## Bi2 Co2 O7 (Fd-3m, No. 227)
HSE06 results
computed band gap: 0.26 eV

## Bi2 C1 Ca2 Sc2 (I4/mmm, No. 139)
r2SCAN results
sunlight absorbed by an opaque piece: 61 %
daylight through a 10 nm film: 32 %
width of hyperbolic range: 0.00 eV
mean interband ε2 from 800 to 2500 nm: 9.9

## C6H6N10O10 (P2_1/c, No. 14)
r2SCAN+rVV10 results
mean electron effective mass: 7.50 m_e

## C5H5BBrNO2 (P2_1/c, No. 14)
r2SCAN+rVV10 results
nearest neighbours (H–O): 0.98 Å
nearest neighbours (C–H): 1.08 Å
nearest neighbours (C–N): 1.32 Å
nearest neighbours (B–O): 1.35 Å
nearest neighbours (C–C): 1.39 Å
nearest neighbours (C–Br): 1.91 Å